Ba4Ca5Se3Te6 [C2] by rev-vdW-DF2 (remark: doubtful) => conduction-band effective mass 0.33 m_0